formula & symmetry & case & observed & functional & remark & top zone-centre optical mode [cm⁻¹] \\
\hline
tetragonal rutile SnO$_2$ & - & applied [100]–[001] shear of +2.25% & unstrained SnO2 (rutile, P42/mnm): highest zone-centre phonon = 782 cm⁻¹ (single crystal, B2g) & PBE+SOC & without LO-TO splitting & 707 \\
hcp Au & P6$_3$/mmc & - & - & DFT-PBE & without LO-TO splitting & 132 \\
Ge5C3 & Amm2 & - & - & DFT-PBE & without LO-TO splitting & 714 \\
LiRh & P-6m2 & -3% biaxial strain in the (0001) plane, other dimensions held & - & DFT (LDA) & without LO-TO splitting & 491 \\
ordered ZnS$_{0.2}$Te$_{0.8}$ & R3m & - & - & MACE-MPA-0 (machine-learned potential) & without LO-TO splitting & 273 \\
WSTe & P$\bar{3}$m1 & (0001)-plane biaxial strain: -2.25% & - & SevenNet-0+D3(BJ) (machine-learned potential) & without LO-TO splitting & 376 \\
CSi$_2$O$_6$ & C222 & - & - & SevenNet-l3i5 (machine-learned potential) & without LO-TO splitting & 1220 \\
K2TaSbO6 & Fm-3m & - & - & PET-OMAD-S (machine-learned potential) & without LO-TO splitting & 855 \\